Calculated properties

| Crystal | System | Method | Remark | Total energy relative to the ferroelectric orthorhombic (Pca2_1) film [meV per formula unit] |
|---|---|---|---|---|
| antipolar orthorhombic Pbca Hf0.5Zr0.5O2 with a lutetium cation fraction of 6.25% and a compensating oxygen-vacancy concentration of 1.56% of O sites | film constrained in plane to the (001) net of the polar phase, biaxially strained by 0%, own lowest-energy orientation, alloy modeled by one Hf15Zr15Lu2O63 SQS | HSE06 on r2SCAN+rVV10 geometries | not checked against measurements | -6.6 |
| antipolar orthorhombic (Pbca) HfO2 with Er on 6.25% of the cation sites and compensating vacancies on 1.56% of the O sites | clamped to the polar phase's (111) plane at 0% biaxial strain, in its own lowest orientation, one quasi-random Hf30Er2O63 cell | r2SCAN+rVV10 | not checked against measurements | -15.3 |
| P21/c HfO2 with 12.5% of the cations replaced by Al, charge-balanced by O vacancies at 3.12% site concentration | film constrained in plane to the (111) net of the polar phase, biaxially strained by -2%, own lowest-energy orientation, alloy modeled by one Hf28Al4O62 SQS | r2SCAN+rVV10 | not checked against measurements; a more distorted form of the stress-free polar phase is lower | -53.9 |
| polar orthorhombic (Pca21) Hf0.5Zr0.5O2 with Y on 12.5% of the cation sites and compensating vacancies on 3.12% of the O sites | clamped to the polar phase's (001) plane at -2% biaxial strain, in its own lowest orientation, one quasi-random Hf14Zr14Y4O62 cell | GGA-PBEsol | not checked against measurements | -23.4 |
| Sr-doped tetragonal (P42/nmc) Hf0.5Zr0.5O2 with Sr on 3.12% of cation sites and compensating vacancies on 1.56% of O sites | film constrained in plane to the (001) net of the polar phase, biaxially strained by -3%, own lowest-energy orientation, alloy modeled by one Zr16Hf15SrO63 SQS | HSE06 on r2SCAN+rVV10 geometries | the same calculation in r2SCAN+rVV10 missed its lab check | 7.9 |
| P21/c HfO2 with 6.25% of the cations replaced by Nd, charge-balanced by O vacancies at 1.56% site concentration | film constrained in plane to the (111) net of the polar phase, biaxially strained by +2%, own lowest-energy orientation, alloy modeled by one Hf30Nd2O63 SQS | r2SCAN+rVV10 | not checked against measurements | -4.0 |
| polar o-Hf0.5Zr0.5O2 with 12.5% of the cations replaced by La and 3.12% of the O sites left vacant as compensation | film constrained in plane to the (001) net of the polar phase, biaxially strained by +2%, own lowest-energy orientation, alloy modeled by one Hf14Zr14La4O62 SQS | r²SCAN | not checked against measurements; the polar phase is strongly distorted; the best-oriented polar phase is strongly distorted | -11.7 |
| La-doped tetragonal (P42/nmc) HfO2 with La on 6.25% of cation sites and compensating vacancies on 1.56% of O sites | film constrained in plane to the (111) net of the polar phase, biaxially strained by +2%, own lowest-energy orientation, alloy modeled by one Hf30La2O63 SQS | HSE06 on r2SCAN+rVV10 geometries | the same calculation in r2SCAN+rVV10 missed its lab check; the tetragonal cell is distorted, and is tetragonal only on average | 11.3 |
| P21/c HfO2 with 6.25% of the cations replaced by Y, charge-balanced by O vacancies at 1.56% site concentration | film constrained in plane to the (001) net of the polar phase, biaxially strained by +2%, own lowest-energy orientation, alloy modeled by one Hf30Y2O63 SQS | DFT-LDA | not checked against measurements | -69.6 |
| monoclinic (P21/c) HfO2 with N on 3.12% of the anion sites and compensating vacancies on 1.56% of the O sites | clamped to the polar phase's (111) plane at -2% biaxial strain, in its own lowest orientation, Hf32O61N2 cell | HSE06 on r2SCAN+rVV10 geometries | not checked against measurements; the monoclinic phase is strongly distorted | -22.1 |
| antipolar orthorhombic (Pbca) Hf0.5Zr0.5O2 with Sn on 6.25% of the cation sites | clamped to the polar phase's (111) plane at -2% biaxial strain, in its own lowest orientation, one quasi-random Hf15Zr15Sn2O64 cell | HSE06 on r2SCAN+rVV10 geometries | not checked against measurements | -19.1 |
| polar o-Hf0.5Zr0.5O2 with 6.25% of the cations replaced by Ba and 3.12% of the O sites left vacant as compensation | film constrained in plane to the (001) net of the polar phase, biaxially strained by +2%, own lowest-energy orientation, alloy modeled by one Hf15Zr15Ba2O62 SQS | r2SCAN+rVV10 | not checked against measurements | -18.8 |
| m-ZrO2 (space group P21/c) with uncompensated oxygen vacancies at 1.56% of oxygen sites | epitaxially matched to polar-phase (001) at -2% in-plane biaxial strain, oriented to minimize its own energy, Zr32O63 cell | GGA-PBEsol | not checked against measurements | -36.4 |
| P21/c-Hf0.5Zr0.5O2 | film constrained in plane to the (011) net of the polar phase, biaxially strained by -3%, own lowest-energy orientation, alloy modeled by one Hf16Zr16O64 SQS | GGA-PBEsol | not checked against measurements | -98.6 |
| monoclinic (P21/c) HfO2 with Ca on 6.25% of the cation sites and compensating vacancies on 3.12% of the O sites | clamped to the polar phase's (001) plane at -2% biaxial strain, in its own lowest orientation, one quasi-random Hf30Ca2O62 cell | HSE06 on r2SCAN+rVV10 geometries | not checked against measurements | -31.3 |
| polar o-Hf0.5Zr0.5O2 with 6.25% of the cations replaced by Ca and 3.12% of the O sites left vacant as compensation | film constrained in plane to the (111) net of the polar phase, biaxially strained by -2%, own lowest-energy orientation, alloy modeled by one Hf15Zr15Ca2O62 SQS | r²SCAN | not checked against measurements | 0.0 |
| Ce-substituted Pbca Hf0.5Zr0.5O2 (antipolar orthorhombic), Ce/(all cations) = 12.5% | film constrained in plane to the (111) net of the polar phase, biaxially strained by 0%, own lowest-energy orientation, alloy modeled by one Hf14Zr14Ce4O64 SQS | r²SCAN | not checked against measurements | -2.3 |
| t-phase ZrO2 (space group P42/nmc) with 12.5 cation% Ce | film constrained in plane to the (001) net of the polar phase, biaxially strained by +2%, own lowest-energy orientation, alloy modeled by one Zr28Ce4O64 SQS | DFT-LDA | the same calculation in r2SCAN+rVV10 missed its lab check; the tetragonal cell is distorted, and is tetragonal only on average | -6.8 |
| Al-doped tetragonal (P42/nmc) ZrO2 with Al on 12.5% of cation sites and compensating vacancies on 3.12% of O sites | film constrained in plane to the (111) net of the polar phase, biaxially strained by 0%, own lowest-energy orientation, alloy modeled by one Zr28Al4O62 SQS | r²SCAN | the same calculation in r2SCAN+rVV10 missed its lab check; the polar phase is strongly distorted; the tetragonal cell is distorted, and is tetragonal only on average | -28.0 |
| antipolar orthorhombic Pbca ZrO2 with a zinc cation fraction of 3.12% and a compensating oxygen-vacancy concentration of 1.56% of O sites | film constrained in plane to the (001) net of the polar phase, biaxially strained by -2%, own lowest-energy orientation, alloy modeled by one Zr31ZnO63 SQS | r²SCAN | not checked against measurements | -34.1 |
| P21/c ZrO2 with 6.25% of the cations replaced by Lu, charge-balanced by O vacancies at 1.56% site concentration | film constrained in plane to the (001) net of the polar phase, biaxially strained by +2%, own lowest-energy orientation, alloy modeled by one Zr30Lu2O63 SQS | r²SCAN | not checked against measurements | -75.6 |
| Al/Ta co-substituted ZrO2 (monoclinic, P21/c) with cation fractions of 6.25% and 6.25%, respectively | film constrained in plane to the (001) net of the polar phase, biaxially strained by -2%, own lowest-energy orientation, alloy modeled by one Zr28Al2Ta2O64 SQS | r²SCAN | not checked against measurements | -42.4 |
| Ti-doped m-ZrO2 (P21/c), 12.5 cat% Ti | film constrained in plane to the (001) net of the polar phase, biaxially strained by -2%, own lowest-energy orientation, alloy modeled by one Zr28Ti4O64 SQS | GGA-PBEsol | not checked against measurements | -50.0 |
| polar o-Hf0.5Zr0.5O2 with 3.12% of the cations replaced by Zn and 1.56% of the O sites left vacant as compensation | film constrained in plane to the (111) net of the polar phase, biaxially strained by +2%, own lowest-energy orientation, alloy modeled by one Zr16Hf15ZnO63 SQS | r²SCAN | not checked against measurements | 0.0 |